DFT results

With r2SCAN+D3(BJ)-ATM, we obtain for N substituting for O (NO) (next to 3 In and 1 Zn) in rhombohedral IGZO (R3m) (on 1 of 16 sublattice sites) a net spin magnetization integrated over the cell of 1 Bohr magnetons and a maximum local spin moment of 0.485 Bohr magnetons.
With DFT-PBEsol, we obtain for rhombohedral Al₂GaIn₂P₅ (R3m) a calculated widest DOS gap near the Fermi level EF of 1.058 eV and a calculated ε(lowest unoccupied) − ε(highest occupied) of 1.058 eV.